gaseous Sc(OH), name: hydroxoscandium by ωB97M-V//ωB97X-D3(BJ) (remark: not checked against measurements; unsure, as CCSD(T) disagrees; spin-contaminated) => adiabatic ionization energy 6.17 eV
gaseous BFI2, name: fluorodiiodoborane by CCSD(T)//ωB97X-D3(BJ) (remark: not checked against measurements) => adiabatic ionization potential with rearrangement of the cation 9.60 eV, adiabatic electron affinity E_ea 0.88 eV, vertical electron detachment energy of the anion 2.00 eV
gaseous GeF3I, name: trifluoroiodogermane by CCSD(T)//ωB97X-D3(BJ) (remark: not checked against measurements) => adiabatic ionization energy 10.62 eV, adiabatic electron affinity E_ea 1.92 eV
gaseous SbH2(OiPr), name: dihydrido(isopropoxo)antimony by PBE0-D3(BJ)//ωB97X-D3(BJ) (remark: not checked against measurements; the ion is at best metastable) => adiabatic ionization energy 8.62 eV
gaseous GaBr2(OMe2), name: dibromo(dimethyl ether)gallium by ωB97M-V//ωB97X-D3(BJ) (remark: not checked against measurements) => adiabatic ionization energy 6.46 eV
gaseous BF2Br, name: bromodifluoroborane by r²SCAN-D4//ωB97X-D3(BJ) => adiabatic ionization energy 11.37 eV
gaseous AlCl2(NHtBu), name: (tert-butylamido)dichloroaluminium by r²SCAN-D4//ωB97X-D3(BJ) (remark: not checked against measurements) => adiabatic ionization energy 8.38 eV, adiabatic electron affinity E_ea 0.83 eV, vertical electron detachment energy of the anion 2.09 eV
gaseous CH2Cl2, name: dichloromethane by r²SCAN-D4//ωB97X-D3(BJ) => adiabatic ionization energy 10.76 eV